Compound & Symmetry & Method & Mean atomic volume [Å3/atom] \\
\hline
monoclinic TlAlP$_{4}$O$_{12}$ & C2/m, #12 & DFT (r2SCAN) & 14.3 \\
LaIr2AlB & Cmcm & DFT (r2SCAN) & 17.3 \\
monoclinic Co$_{2}$Ni$_{5}$Cu$_{2}$ intermetallic & C2/m, #12 & DFT (r2SCAN) & 10.8 \\
tetragonal Ni$_{3}$Zn intermetallic & I4/mmm, #139 & DFT (r2SCAN) & 11.0 \\
Mg3SnTe4 & I-42m & r²SCAN+rVV10 & 36.1 \\
monoclinic La$_{2}$Ni intermetallic & C2/m, #12 & DFT (r2SCAN) & 28.2 \\
tetragonal Cm$_{2}$ReO$_{5}$ & I4/m, #87 & DFT (r2SCAN) & 14.2 \\
RbLiSnS2 & C2/m & r²SCAN+rVV10 & 26.9 \\
LaAgAuIn & F-43m & DFT (r2SCAN) & 23.2 \\
rhombohedral Mn$_{2}$AsTe$_{2}$ & R-3m, #166 & r²SCAN+rVV10 & 22.9 \\
rhombohedral yttrium iridium boride (Y$_{2}$Ir$_{5}$B$_{2}$) & R-3m, #166 & DFT (r2SCAN) & 15.0 \\
monoclinic Ag$_{7}$ZnAl$_{4}$ intermetallic & C2/m, #12 & DFT (r2SCAN) & 16.2 \\
cubic lithium lead iodide (Li$_{6}$PbI$_{8}$) & Fm-3m, #225 & r²SCAN+rVV10 & 29.8 \\
tetragonal Mg$_{4}$NiPd intermetallic & P4/mmm, #123 & DFT (r2SCAN) & 17.1 \\
C14 Laves phase ThMn$_{2}$ & - & DFT (r2SCAN) & 20.4 \\
monoclinic FeNiPt$_{3}$ intermetallic & C2/c, #15 & DFT (r2SCAN) & 13.9 \\